compound, symmetry, case, theory, result
YAg2, I4/mmm, +1.5% shear strain between [110] and [001], AM05, N(E) within ~0.2 eV of E_F 0.428 states/eV per atom; average electron speed at the Fermi level 5.575 10⁵ m/s
trigonal GeHf, #164, -, WC, N(E) within ~0.2 eV of E_F 0.590 states/eV per atom; average electron speed at the Fermi level 4.270 10⁵ m/s
Y2Al3BN6, P3m1, -, DFT-PBEsol, electron band mass 0.25 m_e
orthorhombic HfO4Zr, #65, at 8 GPa, DFT (LDA), volume per atom 11.8 Å³ per atom